Relaxed structures from a DFT study of NH2 on Te's site in free-standing monolayer 2H-MoTe2

They can include metastable forms and reference structures, such as a clean host or a free molecule. Learned potentials proposed many of the starting structures, and made any amorphous part.

A slab (H2Mo36NTe71, charge -1), relaxed in HSE06:
110
Lattice="21.0747 0 0 -10.5374 18.2512 0 0 0 20" pbc="T T F"
Te 0 1.861 7.971
Te 0 8.286 8.174
Te 3.48 2.002 8.263
Te 10.537 2.038 8.349
Te 17.594 2.002 8.264
Te 5.225 5.054 8.306
Te 15.85 5.054 8.306
Te 10.537 8.079 8.349
Te -5.254 11.133 8.337
Te 5.254 11.134 8.337
Te -1.757 11.214 8.346
Te 1.757 11.214 8.346
Te 10.537 14.13 8.307
Te -7.013 14.15 8.331
Te -3.509 14.211 8.34
Te 0 14.24 8.332
Te 3.509 14.21 8.34
Te 7.013 14.15 8.331
Te -8.758 17.153 8.259
Te -5.26 17.22 8.299
Te 5.26 17.22 8.3
Te 8.758 17.153 8.259
Te -1.757 17.258 8.345
Te 1.757 17.258 8.345
Te 6.992 2.034 8.354
Te 14.083 2.034 8.354
Te -1.653 5.044 8.372
Te 1.652 5.046 8.372
Te 8.767 5.058 8.355
Te 12.308 5.058 8.355
Te -3.456 8.105 8.358
Te 3.457 8.106 8.357
Te 6.994 8.08 8.361
Te 14.081 8.08 8.361
Te 8.772 11.106 8.35
Te 12.303 11.106 8.35
H 0 3.748 9.927
Mo 0 0.011 9.963
Mo -1.546 2.78 9.996
Mo 1.545 2.78 9.996
Mo 10.537 0.019 10.135
Mo 5.177 3.041 10.102
Mo 8.768 3.035 10.136
Mo 12.307 3.035 10.136
Mo 15.896 3.041 10.102
Mo 3.49 6.027 10.098
Mo 6.979 6.036 10.131
Mo 14.096 6.036 10.131
Mo 17.585 6.026 10.098
Mo 10.537 6.065 10.142
Mo -0.002 6.463 10.073
Mo -5.236 9.121 10.13
Mo 5.235 9.121 10.13
Mo 8.777 9.083 10.138
Mo 12.298 9.082 10.138
Mo -1.673 9.182 10.116
Mo 1.674 9.18 10.115
Mo 7.013 12.134 10.128
Mo 10.537 12.132 10.123
Mo 14.062 12.134 10.128
Mo -3.531 12.192 10.13
Mo 0 12.239 10.129
Mo 3.532 12.192 10.13
Mo -5.28 15.218 10.112
Mo -1.754 15.234 10.13
Mo 1.754 15.234 10.13
Mo 5.28 15.218 10.112
Mo 8.797 15.168 10.088
Mo 12.278 15.168 10.088
Mo -7.041 18.226 10.057
Mo -3.543 18.243 10.118
Mo 3.543 18.243 10.118
Mo 7.04 18.226 10.057
N 0 1.788 11.009
Te -1.61 4.952 11.746
Te 1.61 4.954 11.745
Te -8.834 17.254 11.82
Te 8.834 17.254 11.82
Te 3.358 1.993 11.858
Te 6.954 2.032 11.887
Te 10.537 2.036 11.925
Te 14.12 2.032 11.888
Te 17.716 1.992 11.858
Te 5.191 5.039 11.919
Te 15.883 5.039 11.92
Te 8.756 5.055 11.921
Te 12.319 5.055 11.92
Te -3.44 8.076 11.874
Te 3.44 8.076 11.875
Te 6.985 8.077 11.907
Te 10.537 8.083 11.931
Te 14.09 8.077 11.908
Te -5.255 11.136 11.924
Te 5.255 11.136 11.924
Te 8.775 11.121 11.912
Te 12.3 11.121 11.911
Te -1.755 11.199 11.905
Te 1.755 11.198 11.904
Te -7.038 14.186 11.891
Te -3.525 14.22 11.909
Te 0 14.238 11.928
Te 3.525 14.22 11.909
Te 7.038 14.186 11.891
Te 10.537 14.17 11.895
Te -5.316 17.245 11.892
Te 5.315 17.245 11.892
Te -1.773 17.261 11.912
Te 1.773 17.261 11.912
H 0 1.792 12.019
Te 0 8.232 12.029

A slab (H2Mo36NTe71, charge -1, net moment 2 μB), relaxed in HSE06:
110
Lattice="21.0747 0 0 -10.5374 18.2512 0 0 0 20" pbc="T T F"
Te 0.07 1.867 7.955
Te -0.019 8.23 8.237
Te 3.52 2.004 8.26
Te 14.025 2.023 8.325
Te 17.574 2.053 8.328
Te 1.711 5.053 8.332
Te 5.246 5.062 8.326
Te -3.51 8.163 8.32
Te -7.011 14.166 8.34
Te -0.001 14.22 8.348
Te 10.54 14.156 8.326
Te -8.735 17.154 8.263
Te -5.245 17.218 8.311
Te 5.262 17.24 8.319
Te 8.779 17.191 8.272
Te 7.007 2.031 8.359
Te 10.524 2.035 8.365
Te -1.76 5.036 8.39
Te 8.769 5.066 8.364
Te 12.291 5.065 8.38
Te 15.805 5.075 8.358
Te 3.48 8.114 8.355
Te 7.005 8.098 8.375
Te 10.534 8.097 8.373
Te 14.061 8.115 8.38
Te 5.262 11.148 8.355
Te 8.773 11.131 8.364
Te 12.293 11.134 8.366
Te -5.271 11.165 8.354
Te -1.765 11.194 8.367
Te 1.758 11.19 8.359
Te -3.507 14.207 8.351
Te 3.51 14.207 8.35
Te 7.019 14.179 8.35
Te -1.754 17.247 8.352
Te 1.753 17.249 8.365
H 0.094 3.784 9.902
Mo 0.054 0.029 9.974
Mo -1.433 2.746 9.995
Mo 1.622 2.819 9.995
Mo 10.524 0.01 10.147
Mo 14.067 0.012 10.132
Mo 5.197 3.035 10.11
Mo 8.76 3.044 10.149
Mo 15.745 3.024 10.124
Mo 3.502 6.055 10.107
Mo 6.993 6.051 10.144
Mo -3.552 6.192 10.126
Mo 0.002 6.335 10.082
Mo -1.742 9.147 10.132
Mo 1.709 9.148 10.128
Mo 5.238 9.125 10.144
Mo -7.025 12.165 10.146
Mo -3.533 12.197 10.146
Mo 0.002 12.21 10.142
Mo 3.525 12.186 10.143
Mo 7.019 12.155 10.143
Mo 10.532 12.157 10.141
Mo -5.274 15.218 10.126
Mo -1.755 15.226 10.142
Mo 1.754 15.216 10.142
Mo 5.269 15.226 10.126
Mo 8.807 15.204 10.102
Mo 12.293 15.184 10.104
Mo -7.023 18.234 10.064
Mo -3.531 18.242 10.129
Mo 7.051 18.228 10.07
Mo 12.291 3.019 10.153
Mo 10.519 6.073 10.159
Mo 14.05 6.084 10.154
Mo 8.774 9.109 10.155
Mo 12.289 9.118 10.158
Mo -5.246 9.16 10.151
N 0.094 1.805 11.033
Te -1.705 4.944 11.744
Te 17.696 2.042 11.813
Te 1.659 4.952 11.79
Te -8.809 17.266 11.838
Te 8.858 17.296 11.831
Te 3.392 1.996 11.868
Te 6.964 2.029 11.903
Te 10.52 2.03 11.937
Te 5.208 5.044 11.919
Te 8.753 5.061 11.942
Te 12.297 5.059 11.934
Te 15.833 5.057 11.915
Te 3.461 8.08 11.9
Te 6.993 8.092 11.924
Te 10.531 8.1 11.945
Te 14.069 8.114 11.932
Te 8.774 11.146 11.932
Te -5.27 11.172 11.944
Te -1.761 11.181 11.914
Te 1.757 11.174 11.918
Te 5.261 11.15 11.935
Te 12.289 11.151 11.934
Te -7.034 14.207 11.914
Te -3.522 14.221 11.927
Te -0.001 14.22 11.937
Te 3.525 14.217 11.925
Te 7.042 14.216 11.901
Te 10.539 14.199 11.909
Te -5.303 17.248 11.901
Te -1.773 17.251 11.929
Te 1.768 17.251 11.918
Te 5.317 17.264 11.899
H 0.116 1.809 12.045
Te 14.057 2.016 11.95
Te -3.49 8.142 11.955
Te -0.015 8.177 11.99

A slab (H2Mo36NTe71, charge -1), relaxed in HSE06:
110
Lattice="21.0747 0 0 -10.5374 18.2512 0 0 0 20" pbc="T T F"
Te 0 2.096 8.056
Te -1.772 5.148 8.195
Te 1.772 5.148 8.195
Te 0 8.181 8.238
Te 3.477 2.027 8.283
Te 6.996 2.027 8.334
Te 10.537 2.033 8.327
Te 14.079 2.027 8.335
Te 17.598 2.027 8.283
Te 5.263 5.067 8.287
Te 8.778 5.057 8.318
Te 12.297 5.057 8.317
Te 15.811 5.067 8.287
Te -3.517 8.145 8.269
Te 3.516 8.145 8.269
Te 7.02 8.101 8.299
Te 10.537 8.095 8.304
Te 14.055 8.101 8.298
Te 8.762 11.134 8.32
Te 12.312 11.134 8.319
Te -5.258 11.159 8.288
Te -1.757 11.199 8.282
Te 1.756 11.199 8.282
Te 5.258 11.159 8.288
Te 10.537 14.127 8.279
Te -7.014 14.182 8.279
Te -3.531 14.229 8.332
Te 0 14.233 8.305
Te 3.531 14.229 8.333
Te 7.014 14.183 8.279
Te -5.32 17.255 8.318
Te -1.769 17.26 8.326
Te 1.769 17.26 8.326
Te 5.32 17.255 8.318
Te -8.908 17.244 8.479
Te 8.907 17.244 8.48
Mo -1.647 3.134 9.956
Mo 1.646 3.134 9.956
Mo -3.498 6.11 10.043
Mo -0.001 6.136 9.992
Mo 3.497 6.11 10.043
Mo -1.752 9.157 10.05
Mo 3.501 0.031 10.12
Mo 10.537 0.014 10.113
Mo 17.574 0.031 10.12
Mo 8.769 3.039 10.111
Mo 12.305 3.039 10.111
Mo 5.205 3.059 10.087
Mo 15.87 3.059 10.087
Mo 7.006 6.076 10.087
Mo 10.537 6.077 10.1
Mo 14.068 6.076 10.087
Mo -5.259 9.132 10.075
Mo 5.259 9.132 10.075
Mo 8.774 9.096 10.089
Mo 12.3 9.096 10.089
Mo 1.751 9.157 10.05
Mo 10.537 12.136 10.091
Mo -6.982 12.167 10.09
Mo -3.514 12.17 10.085
Mo 0 12.197 10.079
Mo 3.513 12.17 10.085
Mo 6.981 12.168 10.09
Mo 8.786 15.022 10.107
Mo 12.289 15.022 10.107
Mo -5.315 15.231 10.107
Mo -1.752 15.232 10.103
Mo 1.751 15.232 10.104
Mo 5.316 15.232 10.107
Mo -3.546 18.243 10.112
Mo 3.545 18.243 10.112
Mo 0 0.434 10.258
N 0 2.395 10.943
Te 3.348 2.092 11.833
Te 17.726 2.093 11.834
Te -1.71 5.095 11.804
Te 1.709 5.095 11.804
Te -3.49 8.121 11.843
Te 0 8.125 11.82
Te 3.49 8.121 11.843
Te -8.844 17.169 11.806
Te 8.844 17.17 11.806
H 0 0.617 11.901
Te 6.967 2.04 11.876
Te 10.537 2.037 11.898
Te 14.107 2.041 11.876
H 0.001 2.514 11.944
Te 5.224 5.085 11.86
Te 8.765 5.072 11.883
Te 12.309 5.072 11.883
Te 15.85 5.085 11.86
Te 7.005 8.104 11.87
Te 10.537 8.104 11.882
Te 14.069 8.104 11.869
Te -5.25 11.143 11.878
Te 5.25 11.143 11.879
Te 8.761 11.131 11.861
Te 12.313 11.13 11.861
Te -1.75 11.164 11.86
Te 1.749 11.164 11.86
Te 10.537 14.111 11.92
Te -7.011 14.159 11.923
Te -3.527 14.209 11.867
Te 0 14.208 11.886
Te 3.527 14.209 11.866
Te 7.011 14.16 11.923
Te -5.312 17.255 11.91
Te -1.769 17.252 11.894
Te 1.769 17.253 11.894
Te 5.312 17.255 11.911

A slab (H2Mo36NTe71, net moment 1 μB), relaxed in HSE06:
110
Lattice="21.0747 0 0 -10.5374 18.2512 0 0 0 20" pbc="T T F"
Te 0.005 1.902 7.987
Te 0.006 8.235 8.228
Te 3.485 2.016 8.27
Te 17.6 2.015 8.27
Te -1.709 5.055 8.331
Te 1.72 5.055 8.332
Te 5.252 5.059 8.319
Te 15.833 5.059 8.317
Te -3.485 8.111 8.343
Te 3.495 8.111 8.345
Te -5.26 11.141 8.342
Te 5.27 11.14 8.344
Te 12.302 11.12 8.35
Te 10.542 14.147 8.312
Te -7.015 14.163 8.333
Te -3.508 14.203 8.342
Te 0.005 14.217 8.34
Te 3.518 14.203 8.344
Te 7.025 14.163 8.334
Te -8.763 17.175 8.266
Te -5.259 17.224 8.306
Te -1.752 17.248 8.347
Te 1.763 17.247 8.348
Te 5.27 17.224 8.307
Te 8.773 17.175 8.265
Te 7.003 2.031 8.353
Te 10.542 2.033 8.354
Te 14.081 2.031 8.352
Te 8.779 5.059 8.354
Te 12.305 5.059 8.354
Te 7.015 8.09 8.362
Te 10.542 8.087 8.354
Te 14.069 8.09 8.36
Te 8.782 11.12 8.351
Te -1.758 11.188 8.35
Te 1.769 11.188 8.351
H 0.005 3.813 9.908
Mo 0.005 0.051 9.975
Mo -1.559 2.837 10.001
Mo 1.569 2.837 10.002
Mo 10.542 0.009 10.137
Mo 5.191 3.038 10.105
Mo 8.773 3.038 10.139
Mo 12.313 3.038 10.138
Mo 15.894 3.038 10.104
Mo 7.003 6.048 10.136
Mo 14.081 6.048 10.134
Mo 3.511 6.058 10.104
Mo 10.542 6.067 10.145
Mo 17.574 6.058 10.102
Mo 0.005 6.333 10.079
Mo -5.242 9.119 10.134
Mo -1.718 9.143 10.12
Mo 1.728 9.143 10.121
Mo 5.252 9.119 10.136
Mo 8.786 9.098 10.142
Mo 12.299 9.097 10.141
Mo 7.028 12.146 10.133
Mo 10.542 12.145 10.127
Mo 14.057 12.146 10.131
Mo -3.526 12.181 10.133
Mo 0.005 12.202 10.133
Mo 3.536 12.181 10.135
Mo -5.277 15.217 10.116
Mo -1.752 15.221 10.133
Mo 1.762 15.22 10.133
Mo 5.287 15.217 10.117
Mo 8.805 15.188 10.094
Mo 12.28 15.187 10.093
Mo -7.043 18.24 10.063
Mo -3.536 18.243 10.121
Mo 3.546 18.244 10.121
Mo 7.053 18.24 10.063
N 0.005 1.845 11.002
Te -1.66 4.965 11.795
Te 1.669 4.965 11.795
Te -8.834 17.274 11.829
Te 8.844 17.274 11.83
Te 3.369 2.005 11.861
Te 6.967 2.029 11.895
Te 10.543 2.03 11.925
Te 14.118 2.029 11.895
Te 17.715 2.005 11.86
Te 5.22 5.042 11.916
Te 15.865 5.043 11.914
Te 8.769 5.056 11.929
Te 12.316 5.056 11.927
Te -3.468 8.081 11.896
Te 3.478 8.081 11.898
Te 7.007 8.086 11.917
Te 10.543 8.09 11.934
Te 14.078 8.086 11.915
Te -5.261 11.143 11.925
Te 5.271 11.144 11.928
Te 8.786 11.135 11.921
Te 12.3 11.134 11.919
Te -1.757 11.174 11.908
Te 1.766 11.174 11.91
Te -7.038 14.198 11.897
Te -3.523 14.213 11.913
Te 0.005 14.217 11.927
Te 3.533 14.213 11.915
Te 7.049 14.199 11.898
Te 10.543 14.186 11.901
Te -5.311 17.248 11.893
Te 5.322 17.249 11.894
Te -1.768 17.251 11.915
Te 1.778 17.251 11.915
H 0.005 1.858 12.013
Te 0.004 8.188 11.984

A slab (H2Mo36NTe71, charge -2, net moment 1 μB), relaxed in HSE06:
110
Lattice="21.0747 0 0 -10.5374 18.2512 0 0 0 20" pbc="T T F"
Te 0.084 2.087 7.769
Te 3.589 1.997 7.923
Te 1.776 5.166 7.912
Te 7.05 2.009 8.034
Te 14.018 2.007 8.033
Te 5.285 5.079 8.017
Te 3.517 8.149 8.036
Te 7.002 14.191 8.043
Te -5.281 17.212 8.049
Te 10.534 2.02 8.063
Te -1.78 5.016 8.125
Te 8.796 5.07 8.057
Te 12.305 5.062 8.091
Te 15.817 5.079 8.105
Te -3.509 8.139 8.058
Te -0.018 8.129 8.05
Te 7.036 8.126 8.055
Te 10.555 8.119 8.089
Te 14.068 8.116 8.103
Te -5.258 11.152 8.1
Te -1.756 11.16 8.088
Te 1.753 11.171 8.059
Te 5.268 11.163 8.064
Te 8.787 11.166 8.094
Te 12.314 11.157 8.102
Te -7.003 14.175 8.059
Te -3.514 14.193 8.091
Te -0.002 14.197 8.068
Te 3.516 14.207 8.078
Te 10.548 14.185 8.096
Te -8.881 17.239 8.147
Te -1.756 17.225 8.06
Te 1.759 17.236 8.08
Te 5.288 17.257 8.063
Te 8.846 17.254 8.139
Te 17.627 2.099 8.161
Mo 1.804 3.094 9.583
Mo 3.518 0.027 9.803
Mo 5.274 3.035 9.779
Mo 8.774 3.036 9.839
Mo 0.041 6.086 9.801
Mo 3.509 6.093 9.78
Mo 7.027 6.087 9.824
Mo 1.751 9.139 9.833
Mo 5.27 9.129 9.839
Mo -3.519 18.238 9.833
Mo 10.523 -0.002 9.853
Mo 14.057 0.006 9.859
Mo -0.048 0.391 9.852
Mo -1.407 2.872 9.855
Mo 12.283 3.009 9.861
Mo 15.68 3.022 9.864
Mo 10.535 6.077 9.86
Mo 14.046 6.088 9.88
Mo -3.526 6.18 9.883
Mo -5.238 9.132 9.888
Mo -1.758 9.126 9.865
Mo 8.778 9.123 9.86
Mo 12.31 9.13 9.882
Mo -6.997 12.176 9.888
Mo -3.504 12.171 9.879
Mo 0.009 12.178 9.861
Mo 3.51 12.166 9.852
Mo 7 12.183 9.861
Mo 10.551 12.157 9.881
Mo -8.719 15.123 9.886
Mo 8.73 15.118 9.865
Mo -5.28 15.209 9.867
Mo -1.748 15.213 9.861
Mo 1.748 15.205 9.857
Mo 5.276 15.226 9.858
Mo 7.022 18.247 9.854
N -0.329 1.845 11.402
Te 3.433 2.067 11.522
Te 1.751 4.999 11.537
Te 6.989 2.029 11.602
Te 10.511 2.022 11.639
Te 17.608 2.09 11.56
Te -1.7 4.997 11.576
Te 5.248 5.058 11.572
Te 8.762 5.064 11.626
Te 12.287 5.052 11.644
Te 15.816 5.067 11.65
Te 0.016 8.08 11.616
Te 3.503 8.086 11.6
Te 7.014 8.1 11.628
Te 10.536 8.107 11.647
Te 1.76 11.145 11.637
Te 5.258 11.142 11.638
Te 8.769 11.155 11.642
Te -3.509 14.212 11.649
Te 3.515 14.201 11.634
Te -1.773 17.244 11.637
Te 1.754 17.238 11.633
Te 8.831 17.244 11.578
Te -8.858 17.317 11.556
Te -5.306 17.265 11.62
Te 14.011 2.001 11.69
H 0.516 2.298 11.736
Te -3.487 8.14 11.704
Te 14.064 8.11 11.665
Te -5.25 11.157 11.673
Te -1.737 11.154 11.651
Te 12.308 11.156 11.667
Te -6.99 14.192 11.705
Te 0.002 14.199 11.651
Te 6.993 14.188 11.679
Te 10.536 14.19 11.661
Te 5.29 17.258 11.651
H -0.846 1.563 12.231

A slab (H2Mo36NTe71, charge -2, net moment 1 μB), relaxed in HSE06:
110
Lattice="21.0747 0 0 -10.5374 18.2512 0 0 0 20" pbc="T T F"
Te 0.007 1.823 7.912
Te 0.004 8.223 8.242
Te 3.54 2.028 8.31
Te 7.058 2.014 8.33
Te 14.025 2.013 8.328
Te 17.545 2.028 8.311
Te -3.493 8.162 8.322
Te 3.503 8.159 8.328
Te 10.543 14.152 8.33
Te -8.743 17.159 8.264
Te -5.24 17.226 8.32
Te 5.249 17.225 8.319
Te 8.754 17.159 8.264
Te 10.542 2.029 8.376
Te -1.752 5.027 8.383
Te 1.758 5.03 8.382
Te 5.268 5.064 8.363
Te 8.78 5.061 8.385
Te 12.304 5.06 8.384
Te 15.818 5.065 8.366
Te 7.012 8.11 8.388
Te 10.543 8.093 8.387
Te 14.074 8.11 8.388
Te 8.782 11.131 8.372
Te 12.303 11.132 8.372
Te -5.261 11.164 8.361
Te -1.755 11.191 8.371
Te 1.765 11.19 8.372
Te 5.271 11.163 8.361
Te -7.004 14.171 8.35
Te -3.499 14.205 8.354
Te 0.005 14.217 8.353
Te 3.509 14.204 8.354
Te 7.014 14.171 8.351
Te -1.746 17.241 8.366
Te 1.755 17.241 8.367
H 0.007 3.747 9.893
Mo 0.006 0.002 9.97
Mo -1.477 2.714 9.98
Mo 1.491 2.714 9.981
Mo 7.021 0.002 10.137
Mo 14.064 0.002 10.136
Mo 5.335 3.008 10.126
Mo 15.746 3.004 10.125
Mo -3.536 6.19 10.125
Mo 3.548 6.179 10.126
Mo 0 6.332 10.081
Mo -1.726 9.148 10.135
Mo 1.734 9.147 10.135
Mo 0.005 12.211 10.148
Mo 10.543 12.156 10.146
Mo -5.257 15.218 10.13
Mo -1.748 15.214 10.149
Mo 1.758 15.213 10.149
Mo 5.266 15.218 10.13
Mo 8.797 15.187 10.105
Mo 12.289 15.187 10.105
Mo -7.027 18.212 10.066
Mo 7.036 18.209 10.066
Mo 10.542 0.002 10.156
Mo 8.776 3.018 10.161
Mo 12.308 3.018 10.16
Mo 7.022 6.077 10.16
Mo 10.543 6.064 10.169
Mo 14.061 6.077 10.159
Mo 8.782 9.117 10.165
Mo 12.303 9.118 10.165
Mo -5.23 9.156 10.155
Mo 5.243 9.156 10.155
Mo -7.017 12.163 10.151
Mo -3.523 12.195 10.151
Mo 3.534 12.194 10.151
Mo 7.027 12.162 10.151
N 0.007 1.755 11.074
Te -1.695 4.923 11.735
Te 1.699 4.926 11.738
Te 3.401 2.018 11.819
Te 17.683 2.017 11.818
Te -8.824 17.272 11.834
Te 8.835 17.272 11.834
Te 10.542 2.023 11.946
Te 5.236 5.046 11.915
Te 15.85 5.047 11.91
Te 8.77 5.055 11.945
Te 12.315 5.055 11.945
Te 7.001 8.109 11.935
Te 10.543 8.098 11.948
Te 14.085 8.109 11.934
Te -5.26 11.17 11.946
Te -1.752 11.176 11.919
Te 1.762 11.175 11.919
Te 5.271 11.169 11.947
Te 8.785 11.151 11.939
Te 12.301 11.151 11.939
Te -7.029 14.213 11.911
Te -3.516 14.218 11.934
Te 0.005 14.216 11.945
Te 3.526 14.217 11.934
Te 7.04 14.213 11.91
Te 10.543 14.198 11.911
Te -1.764 17.243 11.93
Te 1.774 17.242 11.929
Te -5.302 17.254 11.902
Te 5.311 17.254 11.902
Te 7.019 2.006 11.955
Te 14.064 2.005 11.957
Te -3.472 8.137 11.957
Te 3.482 8.134 11.953
Te 0.004 8.163 11.991
H 0.007 1.747 12.088

A slab (H2Mo36NTe71, charge +1), relaxed in rev-vdW-DF2:
110
Lattice="21.2289 0 0 -10.6145 18.3848 0 0 0 20" pbc="T T F"
Te 0 2.022 7.976
Te -1.815 5.114 8.229
Te 1.814 5.114 8.227
Te 7.068 2.049 8.322
Te 10.614 2.049 8.336
Te 14.161 2.049 8.323
Te 3.52 2.059 8.264
Te 17.708 2.059 8.264
Te 5.324 5.112 8.304
Te 8.85 5.11 8.335
Te 12.379 5.11 8.336
Te 15.905 5.113 8.304
Te -3.55 8.173 8.315
Te -0.001 8.159 8.29
Te 3.55 8.173 8.314
Te 7.084 8.174 8.334
Te 10.615 8.172 8.34
Te 14.145 8.174 8.335
Te -5.315 11.234 8.332
Te -1.772 11.228 8.326
Te 1.771 11.228 8.325
Te 5.315 11.234 8.33
Te 8.848 11.233 8.334
Te 12.382 11.233 8.335
Te -7.083 14.298 8.319
Te -3.542 14.296 8.327
Te 0 14.296 8.326
Te 3.541 14.296 8.326
Te 7.083 14.298 8.318
Te 10.615 14.29 8.301
Te -8.854 17.356 8.256
Te -5.306 17.363 8.291
Te -1.77 17.366 8.327
Te 1.77 17.366 8.327
Te 5.306 17.363 8.29
Te 8.855 17.357 8.257
H 0 4.117 9.919
Mo 0.001 0.159 9.992
Mo -1.606 2.991 9.999
Mo 1.605 2.992 9.999
Mo 3.508 0.014 10.068
Mo 7.054 0.003 10.124
Mo 10.614 0.004 10.139
Mo 14.175 0.003 10.124
Mo 17.72 0.014 10.067
Mo 5.262 3.075 10.108
Mo 8.833 3.068 10.142
Mo 12.396 3.068 10.143
Mo 15.967 3.076 10.108
Mo 0.001 6.074 10.062
Mo 3.532 6.102 10.105
Mo 7.071 6.126 10.14
Mo 14.158 6.126 10.141
Mo 17.697 6.103 10.106
Mo -1.765 9.161 10.121
Mo 1.764 9.161 10.12
Mo 5.308 9.186 10.14
Mo 15.922 9.186 10.142
Mo -3.543 12.249 10.138
Mo 0 12.246 10.134
Mo 3.543 12.248 10.137
Mo 7.083 12.264 10.14
Mo 10.614 12.269 10.139
Mo 14.146 12.264 10.142
Mo -5.322 15.336 10.123
Mo -1.772 15.32 10.136
Mo 1.772 15.32 10.135
Mo 5.322 15.336 10.122
Mo 8.87 15.346 10.105
Mo 12.358 15.346 10.105
Mo 10.614 6.131 10.152
Mo 8.847 9.194 10.151
Mo 12.382 9.194 10.152
N 0 2.007 10.998
Te 7.03 2.047 11.93
Te 10.614 2.045 11.95
Te 14.199 2.046 11.93
Te 3.405 2.054 11.865
Te 17.824 2.054 11.865
Te -1.746 5.016 11.89
Te 1.747 5.016 11.89
Te 5.288 5.095 11.936
Te 15.941 5.095 11.937
Te -3.527 8.14 11.934
Te 0 8.103 11.912
Te 3.527 8.14 11.932
Te -1.768 11.211 11.937
Te 1.768 11.211 11.936
Te -7.101 14.333 11.931
Te -3.553 14.306 11.939
Te 0 14.295 11.944
Te 3.553 14.305 11.937
Te 7.101 14.333 11.93
Te 10.614 14.329 11.937
Te -5.355 17.39 11.918
Te -1.785 17.37 11.94
Te 1.785 17.369 11.939
Te 5.355 17.389 11.918
Te -8.916 17.458 11.865
Te 8.916 17.458 11.864
H 0 2.019 12.024
Te 8.838 5.105 11.958
Te 12.391 5.104 11.958
Te 7.072 8.168 11.957
Te 10.614 8.173 11.966
Te 14.156 8.168 11.958
Te -5.311 11.236 11.952
Te 5.311 11.236 11.95
Te 8.848 11.247 11.956
Te 12.38 11.247 11.957

A slab (H2Mo36NTe71, net moment 1 μB), relaxed in rev-vdW-DF2:
110
Lattice="21.2289 0 0 -10.6145 18.3848 0 0 0 20" pbc="T T F"
Te 0 1.933 7.959
Te -0.001 8.278 8.215
Te -8.835 17.308 8.247
Te 8.835 17.308 8.247
Te 3.51 2.04 8.254
Te 7.055 2.05 8.335
Te 14.174 2.05 8.336
Te 17.719 2.041 8.255
Te 10.615 2.052 8.343
Te -1.737 5.105 8.301
Te 1.736 5.106 8.301
Te 5.288 5.102 8.308
Te 8.839 5.102 8.344
Te 12.39 5.102 8.345
Te 15.941 5.102 8.309
Te -3.518 8.175 8.331
Te 3.517 8.175 8.33
Te 7.063 8.156 8.35
Te 10.614 8.152 8.346
Te 14.165 8.156 8.35
Te -5.304 11.225 8.334
Te 5.304 11.226 8.333
Te 8.842 11.208 8.341
Te 12.387 11.207 8.341
Te -1.774 11.265 8.338
Te 1.774 11.265 8.339
Te -7.072 14.273 8.321
Te -3.538 14.307 8.33
Te 0 14.321 8.328
Te 3.538 14.307 8.33
Te 7.072 14.273 8.321
Te 10.615 14.257 8.301
Te -5.303 17.355 8.291
Te -1.769 17.376 8.333
Te 1.77 17.376 8.334
Te 5.304 17.355 8.292
H 0.001 3.889 9.911
Mo 0.001 0.068 9.977
Mo -1.574 2.88 10.002
Mo 1.574 2.88 10.001
Mo 7.049 -0.002 10.129
Mo 10.614 0.011 10.146
Mo 14.18 -0.001 10.13
Mo 5.232 3.062 10.113
Mo 8.831 3.064 10.15
Mo 15.996 3.062 10.114
Mo -3.525 6.107 10.112
Mo 3.524 6.107 10.112
Mo 7.051 6.101 10.147
Mo 14.178 6.102 10.148
Mo -0.001 6.355 10.081
Mo -5.287 9.188 10.148
Mo -1.728 9.201 10.13
Mo 1.728 9.201 10.129
Mo 5.286 9.188 10.147
Mo 7.075 12.242 10.144
Mo 10.614 12.242 10.14
Mo 14.154 12.243 10.144
Mo -3.553 12.27 10.144
Mo 0 12.289 10.143
Mo 3.554 12.27 10.144
Mo -5.32 15.332 10.125
Mo -1.77 15.334 10.142
Mo 1.771 15.333 10.142
Mo 5.32 15.332 10.125
Mo 8.864 15.309 10.103
Mo 12.365 15.309 10.103
Mo -7.104 18.381 10.065
Mo 7.104 18.381 10.066
Mo 12.399 3.063 10.15
Mo 10.614 6.115 10.159
Mo 8.844 9.171 10.156
Mo 12.386 9.17 10.157
N 0 1.881 11.016
Te -1.68 5.006 11.833
Te 1.68 5.006 11.832
Te 3.385 2.031 11.882
Te 7.015 2.046 11.929
Te 14.214 2.046 11.93
Te 17.844 2.031 11.881
Te 5.252 5.083 11.944
Te 15.976 5.083 11.945
Te -3.498 8.143 11.932
Te 3.497 8.142 11.931
Te -1.772 11.25 11.941
Te 1.772 11.249 11.94
Te -7.095 14.312 11.931
Te -3.553 14.319 11.945
Te 3.553 14.319 11.946
Te 7.096 14.311 11.93
Te 10.615 14.3 11.934
Te -8.908 17.415 11.857
Te -5.359 17.383 11.92
Te -1.787 17.38 11.946
Te 1.787 17.38 11.946
Te 5.36 17.383 11.921
Te 8.909 17.416 11.857
H 0 1.892 12.041
Te 10.614 2.048 11.957
Te 8.827 5.097 11.963
Te 12.401 5.097 11.963
Te 0 8.224 12.01
Te 7.053 8.151 11.953
Te 10.614 8.155 11.97
Te 14.176 8.151 11.955
Te -5.304 11.23 11.96
Te 5.304 11.229 11.96
Te 8.844 11.224 11.956
Te 12.385 11.224 11.956
Te 0 14.321 11.957
